Computed values

Task: estimate the r2SCAN+rVV10 with HSE06 band edges result for P42/mnm IrO2(100) on P21/c Sr2B2O5(001) (remark: this method failed a lab check: a barrier's change between two metals on one substrate).
Answer: electron barrier 2.77 eV and hole barrier 3.40 eV

Q: What does r2SCAN+rVV10 with HSE06 band edges give for P42/mnm CrO2(100) on P63mc CdSe(10-10) (remark: this method failed a lab check: a barrier's change between two metals on one substrate)?
A: The electron barrier is 1.27 eV and the hole barrier is 0.184 eV.

Task: estimate the r2SCAN+rVV10 with HSE06 band edges result for a W (100) contact to 1L-SnO (remark: the sheet didn't stay whole; this method failed a lab check: a barrier's change between two contacts, against spectra).
Answer: electron barrier 1.99 eV and hole barrier 2.00 eV

Q: What does r2SCAN+rVV10 with HSE06 band edges give for Fm-3m Al(100) on R-3m Sr3V2O8(0001), fit 2 (remark: this method failed a lab check: a barrier's change between two metals on one substrate)?
A: The electron barrier is 1.42 eV and the hole barrier is 3.81 eV.

Task: estimate the r2SCAN+rVV10 with HSE06 band edges result for Pm-3m LaZn(100) on I-4 ZnAl2Te4(100) (remark: this method failed a lab check: a barrier's change between two metals on one substrate).
Answer: electron barrier 0.798 eV and hole barrier 1.40 eV

Task: estimate the r2SCAN+rVV10 with HSE06 band edges result for the Ta (110)–YF₃ (010) interface.
Answer: electron barrier 3.34 eV

Q: What does r2SCAN with HSE06 band edges give for a film of Na on Ge (111)?
A: The electron barrier is 0.685 eV and the hole barrier is -0.0320 eV.

Q: What does r2SCAN+rVV10 with HSE06 band edges give for cubic C (110) covered by Ta₅Ge₃ (110) (remark: this method failed a lab check: a barrier's change between two metals on one substrate)?
A: The electron barrier is 4.31 eV and the hole barrier is 0.991 eV.